Calculated properties

the reaction 4 IrSi(s) + IrH(PF3)4(g) → Ir3Si(s) + 2 IrP2(s) + 3 SiF4(g) + 1/2 H2(g) was studied in RPBE//rev-vdW-DF2 (remark: this method missed its lab check, putting depositions too far uphill), where its ΔE_el for the reaction equals -7.83 eV, its reaction free energy at 200 °C with each gas at 1 bar equals -9.25 eV, its reaction free energy at 300 °C with each gas at 1 bar equals -9.51 eV and its reaction free energy at 400 °C with each gas at 1 bar equals -9.77 eV.
The etch step (*O)2Si(CH3)2 + HF(g) + H2O(g) → (*O)2SiF(CH3) + CH4(g) + H2O(g) (HF replacing CH3, with H2O as the proton's relay) on SiO2 (amorphous, Si-CH3 coverage 4.1 nm⁻²) (central Si with r(Si–O) = 1.64, 1.65 Å and r(Si–C) = 1.84, 1.85 Å before reaction, scissile bond 1.85 Å, A_cell = 1.45 nm²) was studied in transition-state theory on r²SCAN+rVV10 (remark: this method missed its lab check on barriers; may include the release of crowding strain; one patch of a glass that a learned potential made; one site of one small amorphous model), where its log10 k (k in s⁻¹, reaction from the adsorbed state, 25 °C) equals -21.2, its log10 k (k in s⁻¹, reaction from the adsorbed state, 250 °C) equals -7.7 and its log10 k (k in s⁻¹, reaction from the adsorbed state, 600 °C) equals -0.5.